Task: estimate the r²SCAN+rVV10 result for CrCs2N4Ti (F-43m).
Answer: crystal density 4.81 g/cm³, E_hull (compound itself excluded from the hull) -22 meV per atom and cohesive energy 4.58 eV atom⁻¹

Task: estimate the r2SCAN result for O13V6 (Cm).
Answer: crystal density 3.88 g/cm³, E_hull (compound itself excluded from the hull) 39 meV per atom, cohesive energy 5.97 eV atom⁻¹ and total density of states (TDOS) at EF 0.27 per eV per atom
Experimentally, O13V6 (C2/m) has a density of 3.91 g/cm³.

Q: What does r²SCAN+rVV10 give for CrRuSb4 (P2/m)?
A: The crystal density is 8.03 g/cm³, the E_hull (compound itself excluded from the hull) is 36 meV per atom, the cohesive energy is 3.77 eV atom⁻¹ and the total density of states (TDOS) at EF is 0.22 per eV per atom.

Q: What does r²SCAN+rVV10 give for CsNdTe3Zn (Cmcm)?
A: The crystal density is 5.39 g/cm³ and the E_hull (compound itself excluded from the hull) is -7 meV per atom.
When it is measured, the density is 5.45 g/cm³ (orthorhombic, 153 K, calculated from X-ray cell).